Computed values

Within r²SCAN+U, dwornikite (NiSO₄·H₂O) (temp. 300 K) is found to have a percentage of the inverse lifetime of heat-carrying phonons due to four-phonon collisions of 12 and a percent of lattice heat conduction due to interband phonon tunneling of 5.
Within DFT (r2SCAN), aluminate sodalite Ca₄Al₆O₁₂Te (temp. 300 K) is found to have a percentage of the inverse lifetime of heat-carrying phonons due to four-phonon collisions of 26.
Within r²SCAN+U, ferric phosphite (#176) (temp. 600 K) is found to have a percentage of the inverse lifetime of heat-carrying phonons due to four-phonon collisions of 17 and a percent of lattice heat conduction due to interband phonon tunneling of 21.
Within r²SCAN+U, sodium nickel carbonophosphate (#11) (temp. 300 K) is found to have a percentage of the inverse lifetime of heat-carrying phonons due to four-phonon collisions of 14 and a percent of lattice heat conduction due to interband phonon tunneling of 23.
Within DFT (r2SCAN), Ca4Al6O13 (I-43m) (at 300 K) is found to have a percentage of the inverse lifetime of heat-carrying phonons due to four-phonon collisions of 6 and a percent of lattice heat conduction due to interband phonon tunneling of 7.
Within DFT (r2SCAN), RbLu(SO₄)₂ (#13) (temp. 300 K) is found to have a percentage of the inverse lifetime of heat-carrying phonons due to four-phonon collisions of 9 and a percent of lattice heat conduction due to interband phonon tunneling of 14.
cubic trimagnesium diphosphide (temp. 300 K) was studied in DFT (r2SCAN), where its percentage of the inverse lifetime of heat-carrying phonons due to four-phonon collisions equals 3 and its percent of lattice heat conduction due to interband phonon tunneling equals 8.
apatite-type Sr₁₀(PO₄)₆S (temp. 300 K) was studied in DFT (r2SCAN), where its percentage of the inverse lifetime of heat-carrying phonons due to four-phonon collisions equals 24 and its percent of lattice heat conduction due to interband phonon tunneling equals 37.